[a collision-limit estimate on ωB97M(2)//PBE0-D3(BJ)] gas-phase reaction [AlBr3]2 → 2 AlBr3 (remark: not checked against measurements): log10 of an upper bound on the high-pressure rate constant in s⁻¹ at 200 °C = 6.2, log10 of an upper bound on the high-pressure rate constant in s⁻¹ at 300 °C = 8.4, log10 of an upper bound on the high-pressure rate constant in s⁻¹ at 400 °C = 10.0
[a collision-limit estimate on ωB97M-V//PBE0-D3(BJ)] gas-phase reaction BMe2F → BMeF + Me (remark: not checked against measurements): log10 of an upper bound on the high-pressure rate constant in s⁻¹ at 200 °C = -31.0, log10 of an upper bound on the high-pressure rate constant in s⁻¹ at 300 °C = -22.3, log10 of an upper bound on the high-pressure rate constant in s⁻¹ at 400 °C = -16.2
[a collision-limit estimate on ωB97M-V//PBE0-D3(BJ)] the gas-phase reaction FeCpEt(CO)2 → FeCp(CO)2 + Et (remark: not checked against measurements; unsure, as CCSD(T) disagrees): log10 of an upper bound on the high-pressure rate constant in s⁻¹ at 200 °C = 2.2, log10 of an upper bound on the high-pressure rate constant in s⁻¹ at 300 °C = 5.4, log10 of an upper bound on the high-pressure rate constant in s⁻¹ at 400 °C = 7.6
[a collision-limit estimate on CCSD(T)//PBE0-D3(BJ)] gas-phase reaction TaF5(C2H4) → TaF5 + C2H4 (remark: not checked against measurements): log10 of an upper bound on the high-pressure rate constant in s⁻¹ at 200 °C = 12.8